| Crystal | Method | Remark | Result |
|---|---|---|---|
| a-HfSiO4 with a crystalline TiW overlayer, with 2 O/nm² at the interface | DFT (r2SCAN) | a learned potential made the glass | separated-electrode WF 4.528 eV; W_sep (unrelaxed) 2.296 J/m² |
| HfMo2/diamond (111) | DFT (r2SCAN) | - | areal energy density of the interface 2.92 J/m² |
| P63/mmc BN(0001) on F-43m InP(110) | r2SCAN+rVV10 | - | work per unit area to separate the interface into two free surfaces 0.26 J/m²; shortest interatomic distance across the interface 3.35 Å; potential step due to the interface dipole -0.30 eV |
| a-Dy0.8Al0.2O1.5–monolayer MoS2 interface | r2SCAN with hybrid band edges | a learned potential made the glass; this method failed its lab check; 4f levels left out | conduction band discontinuity (Dy0.8Al0.2O1.5 relative to MoS2) 3.401 eV; valence band discontinuity (barrier for holes) 0.244 eV |